Computed values

r²SCAN predicts that HfO₂:Sr (Pca2₁, 6.25% cation-site substitution, 3.12% of O sites vacant for charge balance) ((111) layer, -2% biaxial strain, one quasi-random Hf₃₀Sr₂O₆₂ structure, lowest polarization-inversion path found with no constraint on the path, 32 formula units) (remark: not checked against measurements; the path passes a structure below both polar states) has a switching barrier of 23.2 meV per formula unit. r²SCAN gives vacancy-assisted Bi migration in AlTi₂C (space group No. 194) (substituting for Al, as a complex with a vacant Al site) (remark: this method missed its lab check) an activation energy of diffusion at a fixed vacancy concentration of 0.59 eV.